## hydrogen–vacancy complex (one H in V_O) in amorphous InGaZnO4 quenched at a rate of 270 K ps⁻¹, charge 0, with H bonded to Zn at 1.75 Å, In at 1.88 Å, and 2.65 Å from the nearest O
r2SCAN results
remark: a learned potential made the glass
Bader charge of H: -0.45 e

## H interstitial in amorphous In-Zn-O (In:Zn = 2:1), charge 0, with H bonded to Zn at 1.75 Å, In at 2.12 Å, and 2.40 Å from the nearest O
r2SCAN results
remark: a learned potential made the glass
Bader charge of H: -0.19 e

## RuTi (space group Pm-3m, No. 221), H bound to the Ru vacancy, H next to 1 Ru and 4 Ti
r2SCAN results
Bader charge on H: -0.46 e
H Bader volume: 5.5 Å³

## substitutional hydrogen on an oxygen site, H_O, in amorphous indium gallium zinc oxide (In:Ga:Zn = 1:3:2), charge 0, with H bonded to Ga at 1.56 Å, Ga at 1.95 Å, and 2.52 Å from the nearest O
r2SCAN results
remark: a learned potential made the glass
Bader charge of H: -0.39 e

## OsAl (space group Pm-3m), interstitial H, most stable site, H next to 2 Os and 2 Al
r2SCAN results
Bader charge on H: -0.48 e
H Bader volume: 3.5 Å³

## an O vacancy holding one H in amorphous In-Ga-Zn oxide (In:Ga:Zn = 3:1:1), charge 0, with H bonded to Zn at 1.73 Å, In at 1.98 Å, and 2.72 Å from the nearest O
r2SCAN results
remark: a learned potential made the glass
Bader charge of H: -0.50 e

## H interstitial in amorphous Ga-Zn-O (Ga:Zn = 1:1), charge 0, with H bonded to Zn at 1.68 Å, and 2.38 Å from the nearest O
r2SCAN results
remark: a learned potential made the glass
Bader charge of H: -0.14 e

## H interstitial in amorphous In-Ga-Zn-O (In:Ga:Zn = 3:1:2), charge 0, with H bonded to Zn at 1.73 Å, In at 1.87 Å, and 2.36 Å from the nearest O
r2SCAN results
remark: a learned potential made the glass
Bader charge of H: -0.31 e

## an extra H atom in amorphous Ti35Si22N43, in one cell, at the highest saddle of the easiest endless path, with nearby atoms Si 1.63, Si 1.82, N 2.33 Å away
r2SCAN results
remark: a learned potential made the glass
Bader charge on H: -0.70 e
approximate volume change per added H atom: -0.2 Å³
maximum host-atom displacement (Si atom): 0.15 Å

## TiB2 (space group P6/mmm, No. 191), H bound to the Ti vacancy, H next to 1 B
r2SCAN results
Bader charge on H: -0.29 e
H Bader volume: 3.8 Å³

## V_O filled by one H in amorphous Ga-Zn-O, Ga:Zn = 5:1, charge 0, with H bonded to Ga at 1.68 Å, Zn at 1.82 Å, and 2.50 Å from the nearest O
r2SCAN results
remark: a learned potential made the glass
Bader charge of H: -0.45 e